crystal; space group; system; functional; result
HfCoNiSi3; R3m; -0.5% biaxial strain in the (0001) plane; PET-OMAD-S (machine-learned potential); lowest Γ-point phonon frequency excluding acoustic modes (imaginary reported as negative) 114.1 1/cm
Sr2Zn; I4/mcm; -; PET-MAD-S 1.6 (machine-learned potential); lowest Γ-point phonon frequency excluding acoustic modes (imaginary reported as negative) 51.98 1/cm
LiRuF₆; #149; -; PBEsol+U; lowest Γ-point phonon frequency excluding acoustic modes (imaginary reported as negative) 109.7 1/cm
K₂CuIrH₆; #164; -; r2SCAN meta-GGA; lowest Γ-point phonon frequency excluding acoustic modes (imaginary reported as negative) -52.25 1/cm
Au₂AgIn₂Sn; #115; under biaxial strain of -0.75% in the (001) plane; r2SCAN meta-GGA; lowest Γ-point phonon frequency excluding acoustic modes (imaginary reported as negative) 38.44 1/cm
Zn3As2O8; P-1; -; HSE06 hybrid DFT; lowest Γ-point phonon frequency excluding acoustic modes (imaginary reported as negative) 40.83 1/cm
cadmium metastannate; #11; -; r2SCAN meta-GGA; "lowest Γ-point phonon frequency excluding acoustic modes (imaginary reported as negative) 54.32 1/cm; mean electronic dielectric constant ε∞ 3.998; direction-averaged n(0) 2.000"
TiAg₃; #194; biaxially strained by +2% in the (0001) plane, cell otherwise fixed; DFT (PBEsol); lowest Γ-point phonon frequency excluding acoustic modes (imaginary reported as negative) 59.33 1/cm